Computed values

DD-PBE0 on HSE06 geometries predicts that the sulfur-arsenic pair (SSi–AsSi) in c-Si (charge 0, spin 1/2, about Cs symmetry, nucleus: Si with 4 Si at 2.35 to 2.36 Å, 3.84 Å from the atom with the most spin, mean of 2 alike) (remark: the cell is far too small for this state) has a net spin within the atom's Voronoi cell of 0.009 electrons.
DD-PBE0 on HSE06 geometries gives the magnesium-boron pair (MgSi–BSi) in 4H-SiC (P6<sub>3</sub>mc, no. 186) (4H polytype, charge 0, spin 3/2, on the quasi-cubic site of Si and the quasi-cubic site of Si, about C1 symmetry, nucleus: Si with 4 C at 1.85 to 1.88 Å, 5.08 Å from the atom with the most spin) (remark: the ground state is unsure) a net spin within the atom's Voronoi cell of 0.003 electrons.
PBEsol on HSE06 geometries predicts that Sc on Hf's site next to Ta on Hf's site in monoclinic HfO2 (P21/c) (charge +1, spin 1/2, about C1 symmetry, nucleus: Ta with 7 O at 1.94 to 2.23 Å, part of the defect, 5.35 Å from the atom with the most spin) has a net spin within the atom's Voronoi cell of 0.000 electrons.